Calculated properties

## HfTiSb (P4/nmm, No. 129)
DFT-PBEsol results
resistivity–mean free path product in the basal plane: 13.47 10⁻¹⁶ Ω m²
ρ_0λ along c: 33.63 10⁻¹⁶ Ω m²
polycrystalline Poisson's ratio ν (Hill average): 0.374
longitudinal wave velocity of the polycrystalline aggregate: 4.273 km/s
polycrystalline shear wave velocity: 1.916 km/s
elastic Debye temperature θ_D: 238.8 K

## Ta (Im-3m), +1.2% uniaxial strain along [111]
WC results
resistivity–mean free path product in the basal plane: 4.216 10⁻¹⁶ Ω m²
ρ_0λ along c: 4.188 10⁻¹⁶ Ω m²

## ordered Zr2Al0.5Ga0.5 (I422, No. 97)
DFT-PBEsol results
resistivity–mean free path product in the basal plane: 17.32 10⁻¹⁶ Ω m²
ρ_0λ along c: 10.10 10⁻¹⁶ Ω m²
polycrystalline Poisson's ratio ν (Hill average): 0.307
longitudinal wave velocity of the polycrystalline aggregate: 5.233 km/s
polycrystalline shear wave velocity: 2.759 km/s
elastic Debye temperature θ_D: 338.3 K

## LaSc3 (P-6m2)
DFT (r2SCAN) results
resistivity–mean free path product in the basal plane: 16.15 10⁻¹⁶ Ω m²
ρ_0λ along c: 13.11 10⁻¹⁶ Ω m²

## ZrAg5 (P4/mmm, No. 123)
DFT-PBEsol results
resistivity–mean free path product in the basal plane: 9.918 10⁻¹⁶ Ω m²
ρ_0λ along c: 15.52 10⁻¹⁶ Ω m²
polycrystalline Poisson's ratio ν (Hill average): 0.365
longitudinal wave velocity of the polycrystalline aggregate: 4.026 km/s
polycrystalline shear wave velocity: 1.855 km/s
elastic Debye temperature θ_D: 240.0 K

## YHfAl (P4/nmm, No. 129)
DFT-PBEsol results
resistivity–mean free path product in the basal plane: 18.75 10⁻¹⁶ Ω m²
ρ_0λ along c: 19.01 10⁻¹⁶ Ω m²
polycrystalline Poisson's ratio ν (Hill average): 0.325
longitudinal wave velocity of the polycrystalline aggregate: 4.038 km/s
polycrystalline shear wave velocity: 2.057 km/s
elastic Debye temperature θ_D: 238.8 K

## HfAg5 (P4/mmm, No. 123)
DFT-PBEsol results
resistivity–mean free path product in the basal plane: 9.140 10⁻¹⁶ Ω m²
ρ_0λ along c: 13.89 10⁻¹⁶ Ω m²
polycrystalline Poisson's ratio ν (Hill average): 0.383
longitudinal wave velocity of the polycrystalline aggregate: 3.709 km/s
polycrystalline shear wave velocity: 1.618 km/s
elastic Debye temperature θ_D: 210.2 K

## Ti3Ni (P4/mmm), on the lattice of Zr3Ni
DFT (r2SCAN) results
resistivity–mean free path product in the basal plane: 12.53 10⁻¹⁶ Ω m²
ρ_0λ along c: 20.75 10⁻¹⁶ Ω m²

## Ru2GaP (P4/mmm, No. 123)
DFT (r2SCAN) results
resistivity–mean free path product in the basal plane: 10.90 10⁻¹⁶ Ω m²
ρ_0λ along c: 17.21 10⁻¹⁶ Ω m²

## BaRu2GeAs (I4mm, No. 107)
DFT-PBEsol results
resistivity–mean free path product in the basal plane: 27.67 10⁻¹⁶ Ω m²
ρ_0λ along c: 12.76 10⁻¹⁶ Ω m²
polycrystalline Poisson's ratio ν (Hill average): 0.228
longitudinal wave velocity of the polycrystalline aggregate: 4.291 km/s
polycrystalline shear wave velocity: 2.546 km/s
elastic Debye temperature θ_D: 308.1 K

## Hf4ZnGa (I422, No. 97)
DFT-PBEsol results
resistivity–mean free path product in the basal plane: 30.48 10⁻¹⁶ Ω m²
ρ_0λ along c: 8.601 10⁻¹⁶ Ω m²
polycrystalline Poisson's ratio ν (Hill average): 0.299
longitudinal wave velocity of the polycrystalline aggregate: 3.975 km/s
polycrystalline shear wave velocity: 2.129 km/s
elastic Debye temperature θ_D: 265.8 K

## TiZr4 (I4/m)
DFT-PBEsol results
resistivity–mean free path product in the basal plane: 8.185 10⁻¹⁶ Ω m²
ρ_0λ along c: 8.149 10⁻¹⁶ Ω m²
polycrystalline Poisson's ratio ν (Hill average): 0.353
longitudinal wave velocity of the polycrystalline aggregate: 4.661 km/s
polycrystalline shear wave velocity: 2.221 km/s
elastic Debye temperature θ_D: 269.1 K

## Sr2RuGa (R3m, No. 160)
DFT-PBEsol results
resistivity–mean free path product in the basal plane: 15.89 10⁻¹⁶ Ω m²
ρ_0λ along c: 16.39 10⁻¹⁶ Ω m²
polycrystalline Poisson's ratio ν (Hill average): 0.344
longitudinal wave velocity of the polycrystalline aggregate: 2.925 km/s
polycrystalline shear wave velocity: 1.426 km/s
elastic Debye temperature θ_D: 150.7 K

## BaMgAg2Si (I-4m2)
DFT-PBEsol results
resistivity–mean free path product in the basal plane: 20.51 10⁻¹⁶ Ω m²
ρ_0λ along c: 31.32 10⁻¹⁶ Ω m²
polycrystalline Poisson's ratio ν (Hill average): 0.349
longitudinal wave velocity of the polycrystalline aggregate: 3.723 km/s
polycrystalline shear wave velocity: 1.792 km/s
elastic Debye temperature θ_D: 211.0 K

## TiPtAuAg (I-4m2, No. 119)
SG4 results
resistivity–mean free path product in the basal plane: 21.18 10⁻¹⁶ Ω m²
ρ_0λ along c: 32.97 10⁻¹⁶ Ω m²

## fcc calcium (Fm-3m, No. 225), +3% uniaxial strain along [111]
WC results
resistivity–mean free path product in the basal plane: 11.69 10⁻¹⁶ Ω m²
ρ_0λ along c: 13.13 10⁻¹⁶ Ω m²

## TaTiSi2As2 (P4mm)
DFT-PBEsol results
resistivity–mean free path product in the basal plane: 15.74 10⁻¹⁶ Ω m²
ρ_0λ along c: 51.52 10⁻¹⁶ Ω m²
polycrystalline Poisson's ratio ν (Hill average): 0.214
longitudinal wave velocity of the polycrystalline aggregate: 6.238 km/s
polycrystalline shear wave velocity: 3.763 km/s
elastic Debye temperature θ_D: 496.3 K

## WRu2Pt (P4/mmm)
BEEF-vdW results
resistivity–mean free path product in the basal plane: 10.19 10⁻¹⁶ Ω m²
ρ_0λ along c: 12.75 10⁻¹⁶ Ω m²

## ScLaRu2Sn2 (P4mm, No. 99)
DFT-PBEsol results
resistivity–mean free path product in the basal plane: 18.46 10⁻¹⁶ Ω m²
ρ_0λ along c: 34.86 10⁻¹⁶ Ω m²
polycrystalline Poisson's ratio ν (Hill average): 0.354

## ScRhCuSi2 (I-4m2, No. 119)
DFT-PBEsol results
resistivity–mean free path product in the basal plane: 14.01 10⁻¹⁶ Ω m²
ρ_0λ along c: 7.113 10⁻¹⁶ Ω m²
polycrystalline Poisson's ratio ν (Hill average): 0.343
longitudinal wave velocity of the polycrystalline aggregate: 6.066 km/s
polycrystalline shear wave velocity: 2.966 km/s
elastic Debye temperature θ_D: 404.9 K

## Ti2H (C2/m, No. 12)
DFT-PBEsol results
remark: doubtful: it relaxed to a cell whose proportions differ from the given one's by over 8%
resistivity–mean free path product in the basal plane: 5.839 10⁻¹⁶ Ω m²
ρ_0λ along c: 5.399 10⁻¹⁶ Ω m²

## SrTaN2 (R-3m, No. 166), on the lattice of CaTaN2
SG4 results
resistivity–mean free path product in the basal plane: 10.05 10⁻¹⁶ Ω m²
ρ_0λ along c: 13.21 10⁻¹⁶ Ω m²

## Ti3MoRu2 (P4/mmm, No. 123)
DFT-PBEsol results
resistivity–mean free path product in the basal plane: 7.903 10⁻¹⁶ Ω m²
ρ_0λ along c: 12.93 10⁻¹⁶ Ω m²
polycrystalline Poisson's ratio ν (Hill average): 0.320
longitudinal wave velocity of the polycrystalline aggregate: 6.311 km/s
polycrystalline shear wave velocity: 3.246 km/s
elastic Debye temperature θ_D: 443.6 K

## TiN (R3m)
DFT-PBEsol results
resistivity–mean free path product in the basal plane: 32.62 10⁻¹⁶ Ω m²
ρ_0λ along c: 52.26 10⁻¹⁶ Ω m²
relative energy (rocksalt phase = 0): 98.43 meV atom⁻¹

## L11 PdPt (R-3m)
DFT (r2SCAN) results
resistivity–mean free path product in the basal plane: 4.294 10⁻¹⁶ Ω m²
ρ_0λ along c: 5.053 10⁻¹⁶ Ω m²

## YSc2S3 (P-3m1)
DFT-PBEsol results
resistivity–mean free path product in the basal plane: 10.00 10⁻¹⁶ Ω m²
ρ_0λ along c: 9.387 10⁻¹⁶ Ω m²
polycrystalline Poisson's ratio ν (Hill average): 0.277
longitudinal wave velocity of the polycrystalline aggregate: 6.587 km/s
polycrystalline shear wave velocity: 3.656 km/s
elastic Debye temperature θ_D: 461.5 K

## CaPtAs (P-6m2, No. 187), on the lattice of LaPtAs
vdW-DF2 results
resistivity–mean free path product in the basal plane: 15.52 10⁻¹⁶ Ω m²
ρ_0λ along c: 19.77 10⁻¹⁶ Ω m²

## hexagonal close-packed titanium
DFT (r2SCAN) results
resistivity–mean free path product in the basal plane: 13.08 10⁻¹⁶ Ω m²
ρ_0λ along c: 10.50 10⁻¹⁶ Ω m²

## MgSc2Se (R-3m, No. 166)
DFT (r2SCAN) results
resistivity–mean free path product in the basal plane: 16.98 10⁻¹⁶ Ω m²
ρ_0λ along c: 15.87 10⁻¹⁶ Ω m²

## WN (tungsten mononitride) (P63mc, No. 186)
DFT-PBEsol results
resistivity–mean free path product in the basal plane: 9.554 10⁻¹⁶ Ω m²
ρ_0λ along c: 5.760 10⁻¹⁶ Ω m²
relative energy E_rel (reference: Cm structure): 305.4 meV atom⁻¹

## LaPt2Al (R-3m, No. 166)
DFT (r2SCAN) results
resistivity–mean free path product in the basal plane: 10.59 10⁻¹⁶ Ω m²
ρ_0λ along c: 14.81 10⁻¹⁶ Ω m²

## LaAgIn2 (R3m), on the lattice of SrAgIn2
DFT-PBEsol results
resistivity–mean free path product in the basal plane: 16.72 10⁻¹⁶ Ω m²
ρ_0λ along c: 23.59 10⁻¹⁶ Ω m²